Computed values

We ran LAK on r2SCAN geometries on ZnSe (F-43m) with Ga on 6.25% of the Zn sites (1.4×10²¹ cm⁻³) (periodic array of neutral dopants, at the undoped r2SCAN lattice, no spin-orbit coupling) (remark: not checked against measurements; its carriers are neither clearly free nor bound) and found that its mean energy of the minority-spin Ga s level in the conduction band (above the valence band edge) is 2.98 eV, its bottom of the minority-spin Ga s level in the conduction band (above the valence band edge) is 2.77 eV, its top of the minority-spin Ga s level in the conduction band (above the valence band edge) is 3.06 eV, its filling of the minority-spin Ga s level in the conduction band is 0.0 % and its share on Ga of the minority-spin Ga s level in the conduction band is 37 %.